Computed values

According to r2SCAN+D3(BJ), Hf2InN2 (P2/m, no. 10) (remark: doubtful: the cell and its end members may not have kept one structure) has an enthalpy of mixing ΔH_mix from the R-3m end members In3N2 and Hf3N2 of -153.3 meV per atom.